First-principles data

BaTiS3 in R-3c; DFT (r2SCAN) (remark: doubtful: the gap is so narrow that the bands may be inverted); hole mass (harmonic mean over directions) 1.097 m_e
Cs1 Nb1 O3 in R3m, no. 160; DFT-PBEsol (remark: doubtful); hole mass (harmonic mean over directions) 2.103 m_e